DFT results

[r²SCAN] Ga8O5(BO4)(BO3)3(20-1) surface (space group Cm) (remark: may be polar): surface energy = 0.8 J/m²
[r2SCAN+D4] Y3C(001) surface (space group Immm): surface energy = 0.9 J/m²
[GGA-PBEsol] SrZnBi2(100) surface (space group I4/mmm): surface energy = 0.5 J/m²
[r²SCAN] Al5Ge(111) surface (space group Cmmm): surface energy = 0.9 J/m²
[r2SCAN+rVV10] KMgSbTe3(11-1) surface (space group P2_1/m): surface energy = 0.3 J/m²
[r²SCAN] Nb6GeSb (space group Pm-3), (100) surface: surface energy = 2.1 J/m²
[r²SCAN] ZrIrAl(20-21) surface (space group P-62m): surface energy = 2.0 J/m²
[r²SCAN] Ba24FeZr5O36(01-2) surface (space group P1): surface energy = 0.6 J/m²